DFT results

According to r2SCAN+rVV10, the reaction La-O + CH3OH → La-OCH3 + H-O of one molecule with one La-O bond in non-crystalline LaAlO₃ (one representative 2.33 Å bond, the attacked lanthanum having 7 O neighbours and the leaving O having 1 Al and 2 La neighbours at 98° and 131° from the bond, in the reacted configuration) (remark: a learned potential made the glass; other bonds change too; the attacked bond doesn't fully break) has a leaving-group distance d(La–O_lg) at the attacked La of 2.62 angstrom, a distance of the molecule's oxygen atom from the attacked lanthanum atom of 2.74 angstrom, a distance between the attacking molecule's oxygen and the transferring hydrogen of 3.22 angstrom and a distance d(O–H) between the leaving and transferred atoms of 0.97 angstrom.